Simulation summary

amorphous InGaZnO4 of low density (4.75 g/cm³), H that isn't a hydroxyl's at interstitial H (charge 0; with a neutral H atom or a hole on O) / HSE06 on r2SCAN geometries (remark: a learned potential made the glass; such forms are almost never the stable ones; some sites aren't minima in HSE06; most sites ionize in HSE06) / isotropic ¹H hyperfine coupling (mean over 7 sites): 878 MHz / isotropic ¹H hyperfine coupling (lowest of 7 sites): 604 MHz / isotropic ¹H hyperfine coupling (highest of 7 sites): 1178 MHz / scatter (1σ) of the isotropic ¹H hyperfine coupling (over 7 sites): 210 MHz